Computed values

With r2SCAN-D4//ωB97X-D3(BJ), we obtain for the gas-phase ion-pair process e⁻ + Ni(NH<sub>2</sub>)<sub>2</sub> → Ni(NH<sub>2</sub>)⁺ + NH<sub>2</sub>⁻ + e⁻ (remark: not checked against measurements) a thermochemical reaction threshold ΔE(0 K) of 10.47 eV. With r2SCAN-D4//ωB97X-D3(BJ), we obtain for the gas-phase dissociative electron attachment e⁻ + SiH2(NMe2)2 → SiH2(NMe2) + NMe2⁻ (remark: not checked against measurements) a thermochemical reaction threshold ΔE(0 K) of 3.18 eV. With r2SCAN-D4//ωB97X-D3(BJ), we obtain for the gas-phase dissociative ionization e⁻ + SiCl3(dmae) → SiCl3⁺ + dmae + 2 e⁻ (dmae: 2-dimethylaminoethoxo) (remark: not checked against measurements) a thermochemical reaction threshold ΔE(0 K) of 12.49 eV. Calculations on electron attachment to an isolated (CF<sub>3</sub>)<sub>2</sub>CO molecule with dissociation into neutral CF<sub>3</sub>CO and the CF<sub>3</sub>⁻ anion (parent molecule: hexafluoroacetone) with B2GP-PLYP-D3(BJ)//ωB97X-D3(BJ) (remark: not checked against measurements) yield a thermochemical reaction threshold ΔE(0 K) of 1.71 eV. With CCSD(T)//ωB97X-D3(BJ), we obtain for the gas-phase dissociative electron attachment e⁻ + COBr → CBr⁻ + O (remark: not checked against measurements) a thermochemical reaction threshold ΔE(0 K) of 6.06 eV. Calculations on the gas-phase dissociative ionization e⁻ + ZrCpCl2 → ZrCl2 + Cp⁺ + 2 e⁻ with CCSD(T)//ωB97X-D3(BJ) (remark: not checked against measurements) yield a thermochemical reaction threshold ΔE(0 K) of 13.30 eV. Calculations on the gas-phase dissociative ionization e⁻ + La(OMe) → La + OCH3⁺ (rearranged) + 2 e⁻ with ωB97M-V//ωB97X-D3(BJ) (remark: not checked against measurements; an atom's spin-orbit lowering may be too small) yield a thermochemical reaction threshold ΔE(0 K) of 12.09 eV. Calculations on gas-phase formation of the bare B⁺ ion via e⁻ + B(NH<sub>3</sub>) → B⁺ + NH<sub>3</sub> + 2e⁻ with ωB97M-V//ωB97X-D3(BJ) (remark: not checked against measurements; the neutral has a lower form) yield a thermochemical reaction threshold ΔE(0 K) of 8.79 eV. Calculations on the gas-phase dissociative ionization e⁻ + GeH2(NHMe2) → GeH2⁺ (as loosely held pieces) + HNMe2 + 2 e⁻ with PBE0-D3(BJ)//ωB97X-D3(BJ) (remark: not checked against measurements) yield a thermochemical reaction threshold ΔE(0 K) of 10.05 eV. With ωB97M-V//ωB97X-D3(BJ), we obtain for the gas-phase dissociative electron attachment e⁻ + Ge(dmamp) → Ge⁻ + dmamp (dmamp: 1-dimethylamino-2-methyl-2-propoxo) (remark: not checked against measurements) a thermochemical reaction threshold ΔE(0 K) of 3.08 eV. With ωB97M-V//ωB97X-D3(BJ), we obtain for the gas-phase dissociative electron attachment e⁻ + TeMe2 → TeMe⁻ + CH3 (remark: not checked against measurements) a thermochemical reaction threshold ΔE(0 K) of 0.57 eV. Calculations on the gas-phase dissociative electron attachment e⁻ + GaH(NH2)2 → Ga(NH2)2⁻ + H with CCSD(T)//ωB97X-D3(BJ) (remark: not checked against measurements) yield a thermochemical reaction threshold ΔE(0 K) of 2.09 eV. Calculations on Fe(CO)<sub>4</sub>⁺ formation from gas-phase FeBr(CO)<sub>4</sub> (e⁻ + FeBr(CO)<sub>4</sub> → Fe(CO)<sub>4</sub>⁺ + Br + 2e⁻) with B2GP-PLYP-D3(BJ)//ωB97X-D3(BJ) (remark: not checked against measurements; a ground state's spin is unsure) yield a thermochemical reaction threshold ΔE(0 K) of 10.30 eV. Calculations on dissociative electron capture by gaseous CBr<sub>3</sub>I to give CBr<sub>3</sub> + I⁻ with ωB97M-V//ωB97X-D3(BJ) (remark: not checked against measurements) yield a thermochemical reaction threshold ΔE(0 K) of -1.32 eV. With B2GP-PLYP-D3(BJ)//ωB97X-D3(BJ), we obtain for the gas-phase dissociative ionization e⁻ + RhI(CO)3 → RhI(CO)2 + CO⁺ + 2 e⁻ (remark: not checked against measurements) a thermochemical reaction threshold ΔE(0 K) of 15.55 eV. With PBE0-D3(BJ)//ωB97X-D3(BJ), we obtain for the O-loss channel forming CH⁻ in DEA to gaseous HCO (remark: not checked against measurements) a thermochemical reaction threshold ΔE(0 K) of 6.99 eV. With B2GP-PLYP-D3(BJ)//ωB97X-D3(BJ), we obtain for the gas-phase dissociative electron attachment e⁻ + PhNO2 → C6H4NO2 (SMILES O=[N+]([O-])c1[c]cccc1) + H⁻ (parent molecule: nitrobenzene) (remark: not checked against measurements) a thermochemical reaction threshold ΔE(0 K) of 4.40 eV. With r2SCAN-D4//ωB97X-D3(BJ), we obtain for the gas-phase dipolar dissociation e⁻ + Al(O<sub>2</sub>CH) → Al⁺ + O<sub>2</sub>CH⁻ + e⁻ (remark: not checked against measurements) a thermochemical reaction threshold ΔE(0 K) of 7.99 eV. Calculations on the gas-phase ion-pair formation e⁻ + SiF(NH3) → SiF⁻ + NH3⁺ + e⁻ with PBE0-D3(BJ)//ωB97X-D3(BJ) (remark: not checked against measurements) yield a thermochemical reaction threshold ΔE(0 K) of 9.94 eV. With r2SCAN-D4//ωB97X-D3(BJ), we obtain for B<sub>2</sub>(OH)<sub>4</sub>(g) + e⁻ → B(OH)<sub>2</sub>⁻(g) + B(OH)<sub>2</sub>(g) (parent molecule: tetrahydroxydiboron) (remark: not checked against measurements) a thermochemical reaction threshold ΔE(0 K) of 3.74 eV. With ωB97M-V//ωB97X-D3(BJ), we obtain for the dissociative (e,2e) ionization of gas-phase Co(NH<sub>2</sub>) to NH<sub>2</sub>⁺ and neutral Co (remark: not checked against measurements; spin-contaminated) a thermochemical reaction threshold ΔE(0 K) of 14.10 eV. With CCSD(T)//ωB97X-D3(BJ), we obtain for the OH⁺ + GeF(OH)<sub>2</sub> + 2e⁻ fragmentation channel of gas-phase GeF(OH)<sub>3</sub> under electron impact (remark: not checked against measurements) a thermochemical reaction threshold ΔE(0 K) of 17.51 eV. With CCSD(T)//ωB97X-D3(BJ), we obtain for the F-loss channel forming BHF⁻ in DEA to gaseous BHF<sub>2</sub> (remark: not checked against measurements) a thermochemical reaction threshold ΔE(0 K) of 7.08 eV. Calculations on the gas-phase ion-pair formation e⁻ + MoBr2 → MoBr⁺ + Br⁻ + e⁻ with ωB97M-V//ωB97X-D3(BJ) (remark: not checked against measurements) yield a thermochemical reaction threshold ΔE(0 K) of 7.94 eV.